Calculated properties

formula	space group	system	method	remark	result
β-Ga2O3 (C2/m) with Ti on 8.33% of the Ga sites (3.2×10²¹ cm⁻³)	-	periodic array of neutral dopants, site beside 6 O, at the undoped r2SCAN lattice, no spin-orbit coupling	DFT-r2SCAN	not checked against measurements; dopant states pin the Fermi level, so the carrier count is an estimate	mean energy of the second-lowest majority-spin Ti d level in the conduction band (above the valence band edge) 4.57 eV; bottom of the second-lowest majority-spin Ti d level in the conduction band (above the valence band edge) 4.29 eV; top of the second-lowest majority-spin Ti d level in the conduction band (above the valence band edge) 4.90 eV; filling of the second-lowest majority-spin Ti d level in the conduction band 0.0 %; share on Ti of the second-lowest majority-spin Ti d level in the conduction band 82 %
gas-phase DI channel e⁻ + RhH(CO)₃ → 2e⁻ + Rh(CO)₃⁺ + H	-	-	ωB97M-V//ωB97X-D3(BJ)	not checked against measurements	0 K thermochemical threshold energy 10.33 eV
CH₂NH₂* → CH₂* + NH₂* step on the Si-terminated IrSi(011) surface, indexed with b < a < c	-	-	harmonic transition-state theory on RPBE//rev-vdW-DF2	-	log10 of the rate constant of the forward reaction in s⁻¹ at 200 °C 6.9; log10 of the rate constant of the forward reaction in s⁻¹ at 300 °C 8.0; log10 of the rate constant of the forward reaction in s⁻¹ at 400 °C 8.9; log10 k_b (s⁻¹ per site, unit coverages) at 300 °C 1.7
aqueous reaction Si(OH)₂F-CH₃ + H2O (Si–C cleavage, low-k organosilicate cluster model)	-	in neat water with 3 additional explicit waters, direct route without adduct formation	ωB97M-V/SMD//B3LYP-D4	this method missed its lab check	free energy of activation ΔG_act (25 °C, max. rise from reactants or any prior minimum) 185.7 kJ/mol; log10 k (Eyring, per bond, k in s⁻¹, 25 °C, pure water) -19.7
gaseous GaF2(OH)⁻	-	doublet, anion of: difluoro(hydroxo)gallium	ωB97X-D3(BJ)	-	distance from the Ga centre to the nearest ligand F atom 1.831 Å; largest Ga–F separation between centre and ligand 1.844 Å; Ga–O separation 1.864 Å; F-Ga-F bond angle 107 degrees; smallest fluorine–gallium–oxygen angle 104 degrees; widest angle at gallium between Ga–F and Ga–O bonds 110 degrees
β-Si₃N₄	P6₃/m	phosphorus–carbon defect pair (PSi–CSi), C1-symmetric defect with net charge 0	HSE06 at r2SCAN's lattice	-	minimum P-N bond distance at the defect site 1.538 Å; average distance between the defect C atom and 3 neighboring N atoms 1.452 Å
adsorbate-free Si(100)-p(2×2) with tilted Si–Si dimers	-	etch step SOCl2(g) → Cl (on 1 Si) + SOCl (on 1 Si) (SOCl2 breaking its S-Cl bond), in-plane cell area of 1.18 nm²	rev-vdW-DF2//r2SCAN+rVV10	not checked against measurements	reactant adsorption energy (negative if bound) -1.27 eV; reaction energy from separated reactants to product -2.77 eV; reaction energy E_rxn of product formation at the best site located, referenced to infinitely separated reactants -2.86 eV
clean C54-TiSi₂(001)	-	surface Ti atom (bonded to 6 Si, and to 5 C of the adsorbate; 0.5 Å above the adsorbate-free surface's top heavy atom) beside intact adsorbed Pt(MeCp)Me3, areal coverage of 0.64 per square nanometer	r2SCAN ΔSCF on r2SCAN+rVV10 geometries	its lab check passed, but had no case like this; the thin slab distorts; the surface is metastable, as it has a lower form; partly dissociated, with a bond stretched by over 18%; its calibration, in a metal, may not carry over; at best metastable, as a reacted form is lower	Ti 2p3/2 binding energy (referenced to the Fermi level, calibrated to one measured line) 454.25 eV
self-trapped hole center in the peroxide configuration (q = +2) in amorphous In-Ga-Zn oxide (1:3:6 cation ratio)	-	averaged over sites at the valence band maximum	HISS	a learned potential made the glass; not checked against measurements, and a related check on crystals missed	(2+/0) thermodynamic transition level below the conduction band edge 2.44 eV; (2+/0) thermodynamic transition level above the valence band edge 1.08 eV
polar orthorhombic (Pca21) Hf0.5Zr0.5O2 with Ce on 6.25% of the cation sites	-	(001) film at 0% biaxial strain, one quasi-random Hf15Zr15Ce2O64 cell	r2SCAN+rVV10	-	Z*(Ce), mean 5.50 e; Z*(Hf), mean 5.28 e; Z*(Zr), mean 5.36 e; Z*(O), mean -2.67 e
ZrO₂ (monoclinic, P21/c)	-	epitaxially strained to the (011) plane of the polar phase at -1% biaxial strain, in its own lowest-energy orientation	DFT (LDA)	not checked against measurements	shortest edge length of the pseudo-cubic unit cell 5.094 Å; intermediate edge length of the pseudocubic cell 5.161 Å; longest pseudocubic lattice parameter 5.351 Å
perovskite BaTiO3	-	(111) film at +2% biaxial strain, space group Cm	DFT-PBEsol	not checked against measurements	E(strained) − E(stress-free) 42.8 meV per formula unit; average in-plane normal stress (positive in tension) 5.2 GPa
(0001) surface of GaN, three quarters of its topmost gallium atoms capped by OH and the remainder by H₂O, after exchanging 5.7 OH per square nanometer for chlorine	-	reaction OH(surface) + 1/2 Cl2(g) → Cl(surface) + 1/2 O2(g) + 1/2 H2(g), cell area 1.05 nm²	rev-vdW-DF2//r2SCAN+rVV10	not checked against measurements; a rebuilt layer, which a real surface needn't reach; the polar slab has an unscreened field; the starting surface has a lower form	average reaction energy from zero to this coverage 1.14 eV
free-standing rock-salt (Fm-3m) MgO(110) slab with 7 cation layers	-	uncovered surfaces	r2SCAN+rVV10	not checked against measurements	mean cation Bader charge Q_B in cation layer 1 from the surface, averaged over the upper and lower faces 1.65 e; mean cation Bader charge Q_B in cation layer 2 from the surface, averaged over the upper and lower faces 1.66 e; mean cation Bader charge Q_B in cation layer 3 from the surface, averaged over the upper and lower faces 1.67 e; mean cation Bader charge Q_B in cation layer 4 from the surface, averaged over the upper and lower faces 1.67 e
atomic Cl adsorbed on Ru(0001), with a full layer of H in fcc hollows	-	coverage 0.99 per nm²	vdW-DF2	not checked against measurements	adsorption energy (negative if bound) -1.82 eV; ΔE_ads relative to ½ Cl₂(g) -0.68 eV
an antiparallel bilayer of HfS2 midway between AbC AcB and AbC BaC stacking	-	under a vertical pressure of 4 GPa, sites lettered from the bottom, anions in capitals	optB86b-vdW	not checked against measurements; sensitive to the choice of valence shells	energy (enthalpy) change on going from AbC AcB to this stacking 33.00 meV per unit cell; interlayer distance between facing atomic planes 2.741 Å
vitreous SiO₂	-	reaction Si-O + H2 → Si-H + H-O of one molecule with one Si-O bond, one bond selected for low E_TS, r = 1.65 Å, CN(attacked Si) = 4 O, CN(leaving O) = 2 Si, θ(Si–O–Si) = 157°	r2SCAN on r2SCAN+rVV10 geometries	barely checked against measurements; a learned potential made the glass; probably about 0.2 eV too low, to judge by coupled cluster on molecules	transition-state energy relative to the gas-phase molecule and pristine glass 2.06 eV; reaction barrier measured from the molecule's most stable state beside the bond 1.88 eV
amorphous 10:1:1 indium-gallium-zinc oxide	-	O atom (bonded to 3 In and 1 Zn at 2.11 to 2.24 Å), quenched sample no. 1, free of defects	DFT-r2SCAN	such values missed their lab check; a learned potential made the glass	nuclear quadrupole coupling constant C_Q of ¹⁷O 3.50 MHz; electric field gradient asymmetry parameter 0.26
wurtzite AlN with Mg on 16.7% of the cation sites and Ti on 16.7% of the cation sites	-	(0001) film at -1% biaxial strain, one quasi-random Al32Mg8Ti8N48 cell	r2SCAN+rVV10	-	mean Bader charge on Al atoms 2.50 e; mean Bader charge on Mg atoms 1.69 e; mean Bader charge on Ti atoms 2.03 e; mean Bader charge on N atoms -2.29 e
Pt in place of one Ni atom 3.8 Å below the Ni-terminated δ-Ni2Si(100) surface	-	axes b < a < c	RPBE on rescaled rev-vdW-DF2 geometries	the same calculation in rev-vdW-DF2 missed its lab check on pure metals; the clean slab may be magnetic	energy to replace one nickel atom with platinum, using solid platinum and ferromagnetic solid nickel as reservoirs -0.03 eV
Cu substituting for W in amorphous W₃₆Si₁₄N₅₀	-	site-averaged	RPBE on r2SCAN geometries	not checked against measurements; a learned potential made the glass; only 1 site gave a value; sites were chosen for an easy hop of the host's atom	E_bind to an adjacent W vacancy (> 0 for attraction) 0.52 eV
Co(cyclo[C(CHCH3)CHCHCHCH])(EtCp) adsorbed on Si-terminated CoSi2(111)	-	-	RPBE//rev-vdW-DF2	the same calculation in rev-vdW-DF2 missed its lab check	reaction energy of formation from solid cobalt, gaseous CH₄ and gaseous H₂ 16.56 eV
zinc-blende SiGe	F-43m	P on Ge's site next to a vacancy of Si, an ordered alloy, charge -1, spin 1, about C3v symmetry, nucleus: Si with 4 Ge at 2.40 Å, 6.17 Å from the atom with the most spin, mean of 3 alike	DD-PBE0 on HSE06 geometries	the ground state is unsure; the isotropic part lacks core polarization	²⁹Si a_iso -4.85 MHz; A_dip(²⁹Si) (A∥ = A_iso + 2A_dip) -0.67 MHz
isolated neutral Na–Mg atom pair	-	lowest unrestricted SCF solution located	scalar-relativistic r2SCAN	-	net number of unpaired spins at a separation of 1.4 Å 1; net number of unpaired spins at a separation of 1.5 Å 1; net number of unpaired spins at a separation of 1.6 Å 1; net number of unpaired spins at a separation of 1.8 Å 1; net number of unpaired spins at a separation of 2 Å 1; net number of unpaired spins at a separation of 2.2 Å 1